First-principles data

CdPtSn2O6 (space group Cmmm), at 6 GPa
functional: r2SCAN
cell parameter a: 7.428 Å
cell parameter along the b axis: 10.24 Å
unit-cell parameter c: 3.207 Å
ρ: 8.721 g/cc
mean nearest-neighbour (NN) spacing: 2.048 Å
min. Sn–1NN distance: 2.053 Å

Al₅As₂Sb₃ (space group I4̄m2, tetragonal)
functional: PBEsol
remark: doubtful
orientationally averaged electronic relative permittivity ε_r,∞: 11.53
average κ_L at 300 K: 26.15 W/m-K
lattice thermal conductivity perpendicular to the c axis at 300 K: 29.75 W/m-K
direction-averaged lattice contribution to the thermal conductivity at 300 K with every element isotopically pure: 26.52 W/m-K
static refractive index n(0) averaged over directions: 3.396